Task: estimate the r²SCAN+U+rVV10 result for MoI3 (P63/mcm).
Answer: conduction-band density-of-states effective mass 4.2 m0, effective DOS Nc (T = 300 K) 2.2e+20 per cm³, splitting between the lowest CB and the next like-spin CB 0.00 eV, hole eff. mass 1.3 m0, density of states effective mass of holes 2.0 m0 and valence-band effective DOS at 300 K 7.1e+19 per cm³

Task: estimate the r²SCAN+rVV10 result for C9H9Br2CuN2 (C2/m).
Answer: conduction-band density-of-states effective mass 6.6 m0, effective DOS Nc (T = 300 K) 4.3e+20 per cm³, energy separation between the two lowest conduction bands 0.24 eV, hole eff. mass 14 m0, density of states effective mass of holes 19 m0 and valence-band effective DOS at 300 K 2.1e+21 per cm³